| Compound | Space group | System | expt. | Theory | Result |
|---|---|---|---|---|---|
| InGa2PAs2 | Imm2 | - | - | LDA | volume 23.2 Å³/atom |
| GeSe | - | two-dimensional crystal, +3% biaxial strain in its plane | - | GGA-PBE | energy relative to the unstrained cell 10.41 meV/atom; mean in-plane stress, positive in tension 1.174 N/m |
| cubic perovskite YAlO3 | Pm-3m | - | YAlO3 (perovskite, Pnma): formation enthalpy = -1813.4 kJ/mol (298 K) | GGA-PBE | energy of formation -3.17 eV/atom |
| MnCoNi6 | P4/mmm | -2% uniaxial strain along [110] | - | PET-OMat-S (machine-learned potential) | energy relative to the unstrained cell 3.664 meV/atom; uniaxial stress, positive in tension -5.520 GPa |